Hf2ZrCN2 in Immm / optB88-vdW (remark: doubtful: it includes the strain energy of another functional's geometry) / formation energy: -1.84 eV per atom
intermetallic RuNi4Al5 in C2/m / TM (remark: doubtful: it includes the strain energy of another functional's geometry) / formation energy: -0.65 eV per atom
hafnium gold silicide (Hf2AuSi2) in P4/mbm / DFT-LDA (remark: doubtful: it includes the strain energy of another functional's geometry) / formation energy: -0.72 eV per atom
intermetallic Sr4Ca6PdIr3 in P1 / DFT (PBEsol) / formation energy: -0.25 eV per atom
intermetallic LaYPd2In4 in Amm2 / hybrid DFT (HSE06) (remark: doubtful: it includes the strain energy of another functional's geometry) / formation energy: -0.83 eV per atom
rubidium potassium chloride (RbK2Cl3) in Immm / DFT (PBEsol) / formation energy: -1.98 eV per atom
InGa2P2Sb in Cm / PET-OMAD-S (machine-learned potential) / formation energy: -0.23 eV per atom
ordered K1.5Na0.5AuBi in Pm / optB88-vdW (remark: doubtful: it includes the strain energy of another functional's geometry) / formation energy: -0.46 eV per atom